Calculations on HgSe (Pnma) with HSE06+D3 yield a calculated band gap of 1.48 eV. Experimentally, HgSe (F-43m) has a band gap of 0.0 eV (zero-gap material).
With r²SCAN, we obtain for ScC (I-42d) a shear modulus of 58 GPa and a Young's modulus of 151 GPa.
Calculations on CuVF5 (C2/c) with HSE06 yield a calculated least direct gap of 2.41 eV.
Calculations on CaAs₂O₆ (C2/c) with r²SCAN yield a bulk modulus of 46 GPa.
With r²SCAN, we obtain for Ta₅AlGe₂ (I4/mcm) an energy of formation of -0.41 eV per atom.
With SCAN, we obtain for ZrTaNbON₄ (Cmc2₁) a net moment of 0.00 μB per atom.
With r²SCAN+rVV10, we obtain for Au₃NbTe₄ (P4̄3m) (temperature: 900, phases: crystal) a volume of the crystal at 900 K, by ab initio dynamics of 30.94 Å³ per atom.
With Boltzmann equation in PET-MAD, on a structure that the potential relaxed and DFT didn't, we obtain for KNbO₂ (R3m) (temperature: 300) a mean lattice thermal conductivity at 300 K by the Boltzmann equation in a learned potential of 27.74 W/(m K), a lattice thermal conductivity in its best direction at 300 K by the Boltzmann equation in a learned potential of 36.91 W/(m K), a lattice thermal conductivity in its worst direction at 300 K by the Boltzmann equation in a learned potential of 9.40 W/(m K), a ratio of the best direction's lattice thermal conductivity to the worst's at 300 K by the Boltzmann equation in a learned potential of 3.93, a mean lattice thermal conductivity with one isotope of each element at 300 K by the Boltzmann equation in a learned potential of 28.25 W/(m K) and a mean width of the phonons, as a share of their frequency, at 300 K by the Boltzmann equation in a learned potential of 0.60 %.
Calculations on Ba₃SrCa₃ (R3) with r²SCAN yield a spin polarisation of the current, negative for the minority spin of 0.00 %, a lowest plasma frequency of any direction of 0.73 eV, a highest plasma frequency of any direction of 0.77 eV, a resistivity times mean free path of 117.6 10⁻¹⁶ Ω m², a resistivity times mean free path, along the best axis of 115.6 10⁻¹⁶ Ω m² and a resistivity times mean free path, along the worst axis of 121.9 10⁻¹⁶ Ω m².
With r²SCANh, we obtain for Pb₄La₄Ti₇O₂₄ (I4/mmm) an energy of formation of -3.08 eV per atom.
Calculations on Ni₅GeO₄(BO₃)₂ (Pnma) with r²SCAN+U yield a bulk modulus of 190 GPa.
With r²SCAN, we obtain for the (210) AcN surface (Fm3̄m) a surface energy of 0.75 J/m².